Calculated properties

PBEsol ΔSCF on r2SCAN+rVV10 geometries predicts that a Pt atom (bonded to 4 C, and to Ta of the surface) of intact adsorbed Pt(MeCp)Me3 on distorted cubic TaN(100) without adsorbates (coverage 0.65 per nm²) (remark: not checked against measurements; the thin slab distorts; the surface is metastable, as it has a lower form; partly dissociated, with a bond stretched by over 18%; the slab is probably too thin, so it may be 0.4 eV off; less sure for a transition metal in a compound) has a core-level Pt 4f7/2 binding-energy shift (relative to Pt bonded to 8 C in gaseous Pt(MeCp)Me3, after adding the adsorbate-free surface's work function) of -2.47 eV.